First-principles data

| formula | space group | case | functional | remark | result |
|---|---|---|---|---|---|
| (103)-oriented La$_{2}$N$_{6}$SrTa$_{2}$ surface | I4/mmm, no. 139 | N termination above La and N | r²SCAN | - | tensile surface stress averaged over directions 0.3 N/m |
| Ga$_{5}$Ni | I4/mcm, no. 140 | neutral V$_{\mathrm{Ga}}$, 4c site (0, 0, 0), under Ga-rich conditions | r²SCAN | - | formation energy 0.4 eV |
| (100)-oriented C$_{3}$Y$_{4}$ surface | I$\bar{4}$3d, no. 220 | half a layer of C termination above 2 Y, from the bulk band edges | HSE06 | - | ionization potential 3.4 eV |
| HfNi4P2 | P42/mnm | dilute N solute on P's site | r²SCAN | with a chemical potential of -1.81 eV for the replaced atom | heat of solution from its element 0.78 eV |
| La2Ti2O7 | Cmc21 | (100) surface, ending in La2Ti2O7 over La2Ti2O7, from the bulk band edges | HSE06 | - | ionization potential 6.1 eV |
| Ti2GaC MAX phase | P63/mmc | dilute O solute on C's site | r²SCAN | with a chemical potential of -1.93 eV for the replaced atom | heat of solution from its element -5.57 eV |
| AlAuTe$_{2}$ | Ibam, no. 72 | Al$_{\mathrm{i}}$ | r²SCAN+rVV10 with HSE06 band edges | further charges may be stable | emission width at 300 K (electron capture at charge +2) 0.18 eV |
| rutile O$_{2}$Sn | - | Sn vacancy migration, q=-4 | HSE06 | In 72 sites r2SCAN's value is 3.32 eV, so it may not be converged with the cell's size; r2SCAN's value in the smaller cell, where this and the later corrections are taken, differs from the larger cell's by 0.36 eV; not checked against measurements | migration barrier (one hop, over the second shortest distance, 3.73 Å) 3.07 eV |
| Cr$_{2}$GeTe$_{6}$ | P$\bar{3}$1m, no. 162 | - | r²SCAN+rVV10 | - | exfoliation energy 29.0 meV/Å²; exfoliation energy 137 meV/atom; exfoliation energy without relaxing the layer 41.7 meV/Å²; layer states at Fermi level 0.38 per eV per atom; layer work function 5.42 eV |
| MgAlCrO4 | Imma | (110) surface, ending in half a plane of Mg over AlCrO4 | r²SCAN+U | - | outer atoms move out from slab middle (Mg) -0.76 Å |
| (0001)-oriented shandite Ni$_{3}$Pb$_{2}$S$_{2}$ surface | - | half a layer of Pb termination above S | r²SCAN | - | surface energy 0.4 J/m2 |
| wurtzite AlN | P63mc | Ni on Al's site, in the growth that favours it most | r²SCAN with HSE06 band edges | - | formation energy with Fermi level at valence band top (charge +3) 2.46 eV; formation energy with Fermi level at valence band top (charge +2) 1.97 eV; formation energy with Fermi level at valence band top (charge +1) 2.07 eV; formation energy with Fermi level at valence band top (charge 0) 2.85 eV; formation energy with Fermi level at valence band top (charge -1) 5.53 eV; formation energy with Fermi level at valence band top (charge -2) 10.34 eV |
| (100)-oriented Cu$_{4}$Nb$_{5}$Si$_{4}$ surface | I4/m, no. 87 | half a layer of Si termination above Nb | r²SCAN | - | tensile surface stress averaged over directions 2.5 N/m |
| (0001)-oriented Cu$_{2}$Rh surface | P$\bar{3}$m1, no. 164 | Cu termination above Rh | r²SCAN | - | surface energy 1.9 J/m2 |
| As$_{2}$IrRhTi$_{2}$ | Pm, no. 6 | N$_{\mathrm{As}}$, on the 1b lattice site at 0.12, 0.5, 0.88 | r²SCAN with HSE06 band edges | - | transition level above valence band (-3/-4) 1.28 eV; transition level below conduction band (-3/-4) 0.44 eV |
| chalcopyrite N$_{2}$SnZn | - | neutral V$_{\mathrm{N}}$, N-rich conditions | r²SCAN | - | formation energy 0.7 eV |
| (110)-oriented K2NiF4-type Ba$_{2}$O$_{4}$Zr surface | - | half a layer of O termination above Ba$_{2}$ZrO$_{2}$, from the bulk band edges | r²SCAN | - | electron affinity 1.8 eV |
| (100)-oriented Ruddlesden–Popper Co$_{3}$La$_{4}$O$_{10}$ surface | P2$_{1}$/c, no. 14 | O termination above La | r²SCAN | - | work function 2.7 eV |
| rhombohedral B$_{4}$C | - | V$_{\mathrm{B}}$, 18h site at (0.17, 0.83, 0.14), under the most favorable growth conditions for the defect | r²SCAN with HSE06 band edges | - | formation energy with Fermi level in mid gap 4.41 eV |
| BiBrCdS$_{2}$ | C2/m, no. 12 | V$_{\mathrm{S}}$, Wyckoff position 4i (0.36, 0, 0.95) | r²SCAN with HSE06 band edges | further charges may be stable | emission width at 300 K (hole capture at charge 0) 0.46 eV |
| AsBaCaMgP | Cmc2$_{1}$, no. 36 | La$_{\mathrm{Ca}}$ | r²SCAN+rVV10 with HSE06 band edges | further charges may be stable | transition level above valence band (+1/0) 1.29 eV; transition level below conduction band (+1/0) 0.02 eV |
| (001)-oriented As$_{4}$Mg$_{2}$SiSn surface | I$\bar{4}$, no. 82 | half a layer of As termination above MgSi and, on the other side, half a layer of As termination above MgSn | r²SCAN+rVV10 | - | mean surface energy 1.00 J/m²; filled surface states above valence top 0.43 eV; empty surface states below conduction bottom 0.54 eV; mean tensile surface stress averaged over directions 1.1 N/m |
| AlCuHg$_{2}$Te$_{4}$ | Pmn2$_{1}$, no. 31 | Mg$_{\mathrm{Cu}}$ | r²SCAN+rVV10 with HSE06 band edges | - | transition level above valence band (+1/0) 1.01 eV; transition level below conduction band (+1/0) 0.01 eV |
| Ba$_{2}$Co$_{2}$LaO$_{8}$Ta | P4/mmm, no. 123 | - | r²SCAN | - | magnetic moment 0.0 μB/atom |
| (103)-oriented AgMg$_{2}$Sc$_{2}$ surface | I4/mmm, no. 139 | Sc termination above Mg | r²SCAN | - | work function 3.6 eV |
| BCs$_{3}$P$_{2}$ | C2/c, no. 15 | neutral V$_{\mathrm{B}}$, B-rich conditions | r²SCAN+rVV10 | - | formation energy 1.2 eV |
| F$_{2}$Sr$_{2}$Te | I4/mmm, no. 139 | V$_{\mathrm{Sr}}$, at the chemical potential limit most favorable to the defect | r²SCAN with HSE06 band edges | further charges may be stable | formation energy with Fermi level in mid gap -0.44 eV |
| (001)-oriented AuInSr surface | Pnma, no. 62 | Sr termination above Au | r²SCAN | - | surface energy 0.8 J/m2 |
| spinel Sn3N4 | Fd-3m | interstitial N | r²SCAN with HSE06 band edges | further charges may be stable | unpaired electrons (charge +3) 0.00; unpaired electrons (charge +2) 1; unpaired electrons (charge +1) 2 |
| CaCuSb | P6$_{3}$/mmc, no. 194 | Nd$_{\mathrm{Ca}}$, at the chemical potential limit most favorable to the defect | r²SCAN with HSE06 band edges | - | formation energy with Fermi level at valence band top (charge +1) 0.76 eV; formation energy with Fermi level at valence band top (charge 0) 0.88 eV |
| BaNb0.75Sn0.25O3 | Pm-3m | random alloy | r²SCAN | - | mean nearest neighbour distances (Nb–O) 2.05 Å; mean nearest neighbour distances (Sn–O) 2.06 Å |
| C9H6EuN3O7 | P-1 | - | r²SCAN+rVV10 | - | energy above hull 178 meV/atom; cohesive energy 5.39 eV/atom; density 2.59 g/cm³ |